RPBE//rev-vdW-DF2 predicts that the reaction CF* → C* + F* on Mo(110) has an activation barrier from the adsorbed reactant of 0.76 eV.
rev-vdW-DF2 predicts that HCOOH* → COOH* + H* on ethylbenzene-precovered Ru(0001) (1.3 molecules/nm²) (1.59 nm² cell, PhEt: ethylbenzene) (remark: this method missed its lab check on clean surfaces' barriers) has an activation barrier from the adsorbed reactant of 0.23 eV and a reverse activation barrier from the separately adsorbed products of 1.32 eV.
r²SCAN+rVV10//rev-vdW-DF2 gives the reaction SiI3CH3* → CH3* + SiI3* on Cu(111) (remark: the same calculation in rev-vdW-DF2 missed its lab check; the path may rise further; only an estimate, as no saddle converged; further bonds break past the saddle) an activation barrier from the adsorbed reactant of 0.05 eV and an energy of the transition state relative to the gas-phase reactant of -1.09 eV.
rev-vdW-DF2 predicts that SiCl₃CH₂CHCH₂* → CH₂CHCH₂* + SiCl₃* on Ni/Si-terminated NiSi(111) (remark: this method missed its lab check; only an estimate, as no saddle converged) has an activation barrier from the adsorbed reactant of 2.10 eV and an energy of the transition state relative to the gas-phase reactant of 0.30 eV.
optB88-vdW//rev-vdW-DF2 predicts that cleavage of hydrogen from surface-bound CH₃CH(CH₂)NC(CH₃)NCH(CH₃)CH₃, with CH₃CH(CH₃)NC(CH₃)NC(CH₂)CH₃ and H both staying adsorbed, on θ-CuAl₂(001) terminated by aluminum (remark: the same calculation in rev-vdW-DF2 missed its lab check) has an activation barrier from the adsorbed reactant of 1.01 eV.
rev-vdW-DF2 predicts that the reaction SiI3OCH3* → CH3O* + SiI3* on Si-terminated NbSi2(10-12) (remark: this method missed its lab check; the path may rise further; a lower path, on which other bonds change too, may exist; only an estimate, as no saddle converged; further bonds break past the saddle) has an activation barrier from the adsorbed reactant of 0.26 eV and an energy of the transition state relative to the gas-phase reactant of -0.56 eV.
r²SCAN+rVV10//rev-vdW-DF2 predicts that the reaction N2O* → N2* + O* on Rh(111) (remark: the same calculation in rev-vdW-DF2 missed its lab check; the slab's lower magnetic state isn't used) has an activation barrier from the adsorbed reactant of 0.24 eV and an energy of the transition state relative to the gas-phase reactant of -0.55 eV.
rev-vdW-DF2 gives the reaction Al(EtCp)* → Al* + (EtCp)* on Al-terminated RuAl(100) (remark: this method missed its lab check; DFT didn't follow the whole path) an activation barrier from the adsorbed reactant of 0.27 eV and an energy of the transition state relative to the gas-phase reactant of -0.72 eV.
rev-vdW-DF2 predicts that the reaction Ti(N(CH3)2)2(NH2)(Cp)* → Ti(N(CH3)2)(NH2)(Cp)* + N(CH3)2* on N/Ti-terminated TiN(100) (remark: this method missed its lab check; the barrier may be too low, as DFT didn't follow the whole path) has an activation barrier from the adsorbed reactant of 0.40 eV.
r²SCAN+rVV10//rev-vdW-DF2 gives dissociation of adsorbed Ir(CH₂CHCCH₂) into Ir* and CH₂CHCCH₂* on Ir(111) (remark: the same calculation in rev-vdW-DF2 missed its lab check) an activation barrier from the adsorbed reactant of 0.51 eV.
rev-vdW-DF2 predicts that CH₃CCH* → CH₃C* + CH* on Al/Ni-terminated NiAl(110) (remark: this method missed its lab check) has an activation barrier from the adsorbed reactant of 1.58 eV and an energy of the transition state relative to the gas-phase reactant of -0.43 eV.
r²SCAN+rVV10//rev-vdW-DF2 gives bond scission in CHNH₂* yielding CNH₂* + H* on Si-terminated TiSi(210) (axes chosen so that b < c < a) (remark: the same calculation in rev-vdW-DF2 missed its lab check) an activation barrier from the adsorbed reactant of 1.03 eV.